DFT results

According to SCAN+rVV10, P replacing S (PS) (site 1 of 2) in La<sub>4</sub>PtSeS<sub>2</sub> (#10) (1-in-8 replacement) has a density of states within about 0.4 eV of the Fermi level of 0.662 states/eV per atom.